Simulation summary

Compound & Symmetry & Case & Functional & Result \\
\hline
BeZnTe$_{2}$ & #33 & (010)-oriented surface, film 12.4 angstroms in thickness & DFT-PBEsol & electron affinity 3.28 eV \\
Ta$_{2}$MoSi$_{2}$C$_{5}$ & #156 & $\mathrm{Nb_{Ta}}$ (site 1 of 2), 25% Nb doping & DFT-r2SCAN & electronic DOS in a window of about ±0.4 eV centered on the Fermi energy 0.421 states/eV per atom \\